Simulation summary

r2SCAN+U predicts that Sr<sub>3</sub>YCrTc<sub>3</sub>O<sub>12</sub> (P1) has a cell volume per atom of 12 Å³/atom.
DFT-r2SCAN predicts that Rb2SnTa2O7 (Fmm2) has a cell volume per atom of 15 Å³/atom.
DD-RSH-CAM with spin-orbit coupling predicts that KSbS<sub>2</sub> (C2/c) has a theoretical difference between the lowest direct and fundamental band gaps (E<sub>dir</sub> − E<sub>g</sub>) in DD-RSH-CAM of 0.00 eV.
DFT-r2SCAN gives LiScTiO4 (Imma) a theoretical density of 3.44 g/cm^3, a formation energy ΔE<sub>cp</sub> relative to the most competing phases of 46 meV atom⁻¹ and an atomisation energy per atom of 6.37 eV per atom.